{"formula": "La2Pd6Sn", "sg": "P-3", "case": "neutral Pd interstitial, 27-atom cell", "xc": "DFT-PBEsol", "remark": "doubtful: the average over energy may be far from the value at the Fermi level itself, and can even change the other way", "density of states within about 0.4 eV of the Fermi level [states/eV per atom]": 0.469}
{"formula": "ordered Ta0.5Nb0.5W0.5Mo0.5", "sg": "P4mm, No. 99", "case": "(110) face, 9.0 Å thick film", "xc": "DFT (r2SCAN)", "mean distance to the nearest neighbour [Å]": 2.730, "distance between the film's outermost nuclei [Å]": 6.776, "shortest distance between two atoms [Å]": 2.719}
{"formula": "MoFeRhNi", "sg": "I-4m2, No. 119", "xc": "PET-OMat-S (machine-learned potential)", "shear modulus (Hill average) [GPa]": 96.71, "Young's modulus (Hill average) [GPa]": 250.9, "elastic constant C11 [GPa]": 258.7, "elastic constant C12 [GPa]": 164.4, "elastic constant C13 [GPa]": 170.1, "elastic constant C33 [GPa]": 348.3}
{"formula": "Li4CuNCl2", "sg": "Immm", "case": "(100) surface, 5.4 Å film", "xc": "DFT-PBEsol", "work function [eV]": 3.6}
{"formula": "ZnTe", "sg": "F-43m", "experimental value": "band gap = 2.26 eV (bulk)", "xc": "hybrid DFT (HSE06)", "calculated widest gap near the Fermi level [eV]": 2.155, "calculated gap between filled and empty levels [eV]": 2.155}
{"formula": "MAX-phase Ta2GaC", "xc": "optPBE-vdW", "density of states within about 0.4 eV of the Fermi level [states/eV per atom]": 0.371}
{"formula": "WPd2Ag", "sg": "P4/mmm", "xc": "DFT-PBEsol", "elastic constant C33 [GPa]": 259.7, "elastic constant C44 [GPa]": 96.92, "Poisson's ratio (Hill average)": 0.319}
{"formula": "ScPdAuZn", "sg": "F-43m, No. 216", "case": "neutral palladium-on-zinc antisite defect (Pd_Zn), pure-element reservoirs, 32-atom supercell", "xc": "DFT-PBEsol", "defect formation energy [eV]": -0.1}
{"formula": "CaNi2O5", "sg": "Pmmn, No. 59", "case": "copper dopant on a nickel site (Cu_Ni), substitution level 1/8", "xc": "DFT-PBEsol", "remark": "doubtful", "substitution energy [eV]": 0.6}
{"formula": "RhPtGe", "sg": "F-43m, No. 216", "case": "(110) face, 8.1 Å thick film", "xc": "DFT (LDA)", "density of states within about 0.2 eV of the Fermi level [states/eV per atom]": 0.513}
{"formula": "NbMo2Se4Te2", "sg": "Cm, No. 8", "case": "freestanding sheet, layer number N = 1", "xc": "N12", "density of states within about 0.2 eV of the Fermi level [states/eV per atom]": 0.504}
{"formula": "Sr2RhZn", "sg": "R3m", "case": "(11-20) surface, 6.5 Å film", "xc": "BLYP", "work function [eV]": 1.7}